Simulation summary

formula & space group & system & functional & remark & substitution energy [eV] \\
\hline
monoclinic Nb$_2$PdS$_6$ & C2/m, no. 12 & Mo incorporated on the Nb sublattice (Mo$_{Nb}$), substitution level 1/6 & HSE06+D3(BJ) & doubtful: it includes the strain energy of another functional's geometry & 1.89 \\
cubic AlMgRhZr & F$\bar{4}$3m, no. 216 & Cd incorporated on the Al sublattice (Cd$_{Al}$), substitution level 1/8 & HSE06 & doubtful: it includes the strain energy of another functional's geometry & 1.58 \\
tetragonal HfN$_5$NbZr$_3$ & I4mm, no. 107 & Se incorporated on the N sublattice (Se$_{N}$) (next to 4 Hf, 1 Nb and 1 Zr), substitution level 1/25 & PBEsol & doubtful & 4.45 \\
hexagonal C$_2$GaSeTi$_4$ & P$\bar{6}$m2, no. 187 & Nb incorporated on the Ti sublattice (Nb$_{Ti}$) (site 2 of 2), substitution level 1/16 & HSE06 & - & 0.22 \\